Simulation summary

With HSE06, we obtain for oxygen vacancy in amorphous indium–tin oxide (In:Sn atomic ratio 5:1) (site-averaged) (remark: a learned potential made the glass; probably too shallow; leaves out levels buried in the valence band, so may be too shallow; some of its traps are shallow in r2SCAN, and may ionise in a larger cell) an occupied KS defect level relative to the CBM, charge state 0 of -0.64 eV.
Calculations on the etch step (*O)2SiF(OH) + HF(g) + NH3(g) → (*O)2SiF2 + H2O(g) + NH3(g) (HF replacing OH, with NH3 as the proton's relay) on amorphous SiO$_{2}$ surface bearing 4.1 OH per square nanometre (bonded neighbors of one Si in the initial state: F (1.59 Å), O (1.59 Å), O (1.61 Å), O (1.63 Å), lateral cell area 1.45 nm²) with r2SCAN+rVV10 (remark: not checked against measurements; one patch of a glass that a learned potential made; one site of one small amorphous model; the reference surface relaxed to a lower form; the surface is metastable, as it has a lower form) yield a reaction energy at infinite separation of both reactants and products of -0.29 eV.
Calculations on an In atom (neighbours O at 2.01, 2.05, 2.07, 2.25 and 2.44 Å; nearest metal In at 3.06 Å; 2.28 Å from the defect) at an O vacancy (charge +2; the missing O was bonded to 3 In and 1 Ga; nearest metals In at 2.3 Å, In at 2.4 Å, Ga at 2.4 Å, In at 2.5 Å and Ga at 3.7 Å) in a-InGaZnO (In:Ga:Zn = 3:2:1) with r²SCAN (remark: such values missed their lab check, which had only other elements; a learned potential made the glass) yield a QCC C_Q for In-115 of -341 MHz and a η (EFG) of 0.62.
With r²SCAN, we obtain for the Ru-Cl pair (Ru on Mo's site and Cl on Mo's site) in molybdenum (Mo) [Im-3m, #229] (108-site supercell, r = 4.76 Å, lattice-site spacing 4.46 Å, no neighbours of the host in common) a shortest Cl-Mo interatomic distance of 2.51 Å and a displacement of Cl from the ideal lattice site of 0.41 Å.
Calculations on an O vacancy neighboring Si substituting for Hf in ferroelectric orthorhombic hafnia (charge -3, spin 1/2, on the O site with 3 Hf at a mean 2.10 Å, about C1 symmetry, nucleus: Hf with 6 O at 2.08 to 2.76 Å and 1 Si at 2.59 Å, 2.59 Å from the atom with the most spin) with DD-PBE0 on HSE06 geometries (remark: hardly checked against measurements for such a metal; the electron may be partly the host's own; the orbital term is left out, and may be large; the isotropic part lacks core polarization) yield an isotropic hyperfine coupling constant of ¹⁷⁷Hf of -33.0 MHz and a dipolar ¹⁷⁷Hf hyperfine coupling constant T (A∥ = a$_{iso}$ + 2T) of -5.39 MHz.
Calculations on a single Pb atom adsorbed on the H-passivated Si(100)-2×1 surface with one H per dimer atom with HSE06+D3(BJ)//r2SCAN+rVV10 (remark: the same calculation in r2SCAN+rVV10 missed its lab check on metal adatoms) yield an energy change on adsorbing an isolated atom on the surface (negative if bound) of -2.116 eV.
With RPBE//rev-vdW-DF2, we obtain for WO$_{2}$Cl$_{2}$ adsorbed on the H-precovered (7.2 nm⁻²), Si-terminated (112) surface of tetragonal WSi$_{2}$ (cell cross-section 1.24 nm^2) (remark: the same calculation in rev-vdW-DF2 missed its lab check on clean surfaces; the layer rearranges into a higher form than its reference, and a lower one may exist) an adsorption energy E$_{ads}$ (negative = bound) of -1.01 eV.
Calculations on Zr on Al's site in RhAl [Pm-3m] (rich limits set by the pure elements or spontaneous vacancies, ignoring other compounds) with RPBE on r2SCAN geometries (remark: not checked against measurements) yield a solution energy of Zr under Rh-rich conditions, relative to bulk Zr of -0.97 eV and a solution energy of Zr under Al-rich conditions, relative to bulk Zr of 0.61 eV.